Calculated properties

- Sn3C2Ge (P63mc): DFT-PBEsol average volume per atom 20 A^3/atom
- Sb$_{6}$AlP$_{4}$As$_{3}$ (R3m): WC formation enthalpy 0.2 eV per atom
- Mg2AsCl (R3m), +2.25% uniaxial strain along [0001]: DFT-PBE lattice parameter a 4.372 angstrom, cell parameter along the c axis 20.17 angstrom, theoretical density 2.372 g/cm^3, ⟨d$_{NN}$⟩ 2.551 angstrom, distance from arsenic to the closest atom in its first coordination shell 2.479 angstrom, distance from As to its farthest first-shell neighbor 2.540 angstrom
- GeSc$_{2}$Te$_{4}$, freestanding sheet: DFT-PBEsol lowest zone-center optical phonon frequency (negative if imaginary) 39.91 cm⁻¹
- zinc-blende GaAs (F$\bar{4}$3m), -3% biaxial strain in the (001) plane: GW (G0W0 from PBEsol) computed smallest direct gap 0.993 eV; vs measured: unstrained GaAs (cubic, F-43m): band gap 1.42 eV (direct)
- Ga$_{6}$AlAs$_{6}$Sb (Cm), -1.6% biaxial strain in the (001) plane: PET-OMat-S (machine-learned potential) total energy per atom referenced to zero strain 4.380 meV per atom, mean biaxial stress (tension positive) -1.829 GPa
- Mg$_{3}$ZnO$_{4}$ (Cmmm): DFT-PBEsol lowest zone-center optical phonon frequency (negative if imaginary) 156.4 cm⁻¹, mean clamped-ion dielectric constant 3.591, long-wavelength refractive index n$_{∞}$ averaged over polarisation directions 1.895
- Ti$_{3}$SiS$_{8}$ (C2/m): SevenNet-0 (machine-learned potential) (remark: without LO-TO splitting) top zone-centre optical mode 385 cm⁻¹
- wurtzite BeS: DFT-PBE average volume per atom 15 A^3/atom
- Li$_{2}$TaNbO$_{6}$ (C2), +2% biaxial strain in the (100) plane: DFT-PBEsol computed bandgap 3.8 eV
- Hf3Zr (Pmm2): DFT-PBEsol lattice parameter a 3.170 angstrom, unit-cell parameter b 5.024 angstrom, cell parameter along the c axis 5.481 angstrom, theoretical density 11.92 g/cm^3, ⟨d$_{NN}$⟩ 3.105 angstrom, distance from hafnium to the closest atom in its first coordination shell 3.102 angstrom
- TiSi3O8 (P2/m): DFT-PBE hole effective mass (harmonic mean over directions) 1.646 m0